DFT results

Crystal  Space group  Case  Theory  Calculated energy band gap [eV]  experiment
Pt3Ba3F16  P-1  -  GW (G₀W₀@HSE06)  5.51  -
InLu2F7  Cmm2  -  HSE  4.94  -
CaLuAgTe3  R3m  -  HSE  1.54  -
AlMo4VC4  R3m  NM calculation  r²SCAN  0.00  -
Ga2Ir4Ca  P4_2/mnm  -  r²SCAN  0.00  -
defect stannite In2HgTe4  -  -  HSEsol  1.17  band gap = 0.9 eV (defect stannite, single crystal, 300 K, direct, E perpendicular to c, electroreflectance)
Al2BO3F3  R32  -  HSE  7.00  -
KTaF6 (potassium hexafluorotantalate(V))  P4_2/mcm  -  DD-r2SCANH with spin-orbit coupling  12.47  -
calcite-type AlBO3  R-3c  -  HSE  7.94  -
PtKO2  P2/m  -  r²SCAN  1.36  -
AuCs2Br  P4/mmm  -  r2SCAN+rVV10  2.60  -
Tl4CsBrCl4  P-3m1  -  HSE  3.35  -
stannite CdCu2SiTe4  I-42m  -  r²SCAN  0.74  -
MgMnV4O6  P3m1  -  r2SCAN+U  1.55  -
CaCdF4  R-3m  -  HSE  6.59  -
Ac2CaS4  I-42d  -  HSE  3.28  -